{"compound": "InGaZnO₄ in the amorphous state", "system": "O atom (bonded to 1 In, 1 Ga and 2 Zn; to 1 In, 1 Ga and 1 Zn without the defect; 2.52 Å from the defect) at an O vacancy holding one H (charge +1; as H on metal; the missing O was bonded to 3 In and 1 Zn; nearest metals Zn at 2.1 Å, In at 2.1 Å, In at 2.6 Å, In at 2.8 Å and Ga at 3.0 Å)", "method": "LAK on r2SCAN geometries", "remark": "such values missed their lab check; a learned potential made the glass; the structure isn't a minimum in HSE06", "quadrupole coupling C_Q of ¹⁷O [MHz]": 2.65}
{"compound": "I⁺ + Nb + 2e⁻ channel in the electron ionization of gas-phase NbI", "method": "B2GP-PLYP-D3(BJ)//ωB97X-D3(BJ)", "remark": "not checked against measurements; includes a large, rough spin-orbit shift", "thermochemical threshold energy at 0 K [eV]": 13.62}
{"compound": "Al/Rh-terminated RhAl(110) with adsorbed CH₂N", "method": "optB88-vdW//rev-vdW-DF2", "remark": "the same calculation in rev-vdW-DF2 missed its lab check", "formation energy (against CH4(g), NH3(g) and H2(g)) [eV]": 1.12}
{"compound": "elementary step SiCl₃* + * → SiCl₂* + Cl* on Mo₅Si₃(110) with Si termination", "method": "harmonic transition-state theory on optB88-vdW//rev-vdW-DF2", "remark": "the same calculation in rev-vdW-DF2 missed its lab check on barriers", "log10 of the forward rate constant in s⁻¹ (200 °C)": 9.5, "log10 of the forward rate constant in s⁻¹ (300 °C)": 10.1, "log10 of the forward rate constant in s⁻¹ (400 °C)": 10.5, "log10 of the backward rate constant in s⁻¹ (300 °C, per site at unit coverages)": 2.6}
{"compound": "a 5-atom Ru cluster on hydroxylated α-Al2O3(0001), with 15.3 bridging OH per nm²", "system": "lowest form found, unreacted with the surface", "method": "r2SCAN+rVV10", "remark": "this method missed its lab check; rests on an intact structure that is metastable against reacting with the surface; the program warned about an electronic state", "binding energy per atom against isolated adatoms (positive if bound) [eV]": 2.39, "energy to detach one atom as an isolated adatom [eV]": 3.44}
{"compound": "reaction Ni(tmeda)Cl2(g) + 2 SiH2I2(g) → NiSi(s) + tmeda(g) + SiCl2(g) + 2 H2(g) + 2 I2(g)", "system": "tmeda: tetramethylethylenediamine", "method": "CCSD(T) with measured sublimation enthalpies and rev-vdW-DF2's formation energy of the solid", "reaction enthalpy at 298 K [eV]": 3.15}
{"compound": "Ga₂O₃ in the amorphous state", "system": "Ga atom (bonded to 4 O; 3.99 Å from the defect) at an O vacancy holding two H (charge +2; as one H on metal and a hydroxyl; the missing O was bonded to 4 Ga; nearest metals Ga at 1.8 Å, Ga at 2.1 Å, Ga at 2.2 Å, Ga at 2.4 Å and Ga at 3.3 Å)", "method": "HSE06 on r2SCAN geometries", "remark": "such values missed their lab check; a learned potential made the glass", "quadrupole coupling C_Q of ⁷¹Ga [MHz]": -3.9}
{"compound": "Ru(dmbd)(CO)2 adsorbed on Al-terminated RuAl(100)", "system": "dmbd: 2,3-dimethylbutadiene", "method": "rev-vdW-DF2", "net Bader charge on the adsorbate [e]": -1.98, "work function change on adsorption (one adsorbate per 1.61 nm²) [eV]": 0.29, "highest harmonic wavenumber of the adsorbate [cm-1]": 3056}
{"compound": "Ti at the Σ3 (112)[1-10] symmetric tilt grain boundary in fcc Rh", "system": "one solute atom per 0.71 nm²", "method": "r²SCAN", "remark": "not checked against measurements", "free-surface segregation energy from a substitutional site in bulk Rh (negative if bound) (solute at its most stable site on either fracture surface) [eV]": -0.30}
{"compound": "otherwise passivated Si(110):H surface", "system": "reaction AsH2* + H* → AsH* + H2(g) (elimination from an adsorbed fragment; the group's H leaves with the other site's H) at two bonded surface atoms (Si-AsH2 and Si-H), 1.25 nm² cell", "method": "HSE06-D3(BJ)//r2SCAN+rVV10", "remark": "not checked against measurements; a spin crossing wasn't calculated; the path's product lies well above the lowest", "reverse barrier (from the adsorbed products) [eV]": 0.07}
{"compound": "zinc-blende BP", "space_group": "F-43m", "system": "interstitial Cl", "method": "r2SCAN with HSE06 band edges", "remark": "a lower state may be missing", "highest stable charge [e]": 1, "lowest stable charge [e]": 0.00}
{"compound": "the gas-phase reaction InBr3 + HF → InFBr2 + HBr", "method": "r2SCAN-D4//ωB97M-V", "remark": "not checked against measurements; the saddle lies below the separated products; a lower saddle may have been missed; the barrier from the reactants' complex may be much higher", "activation enthalpy at 298 K (one step, from separated reactants) [kJ/mol]": 13.6}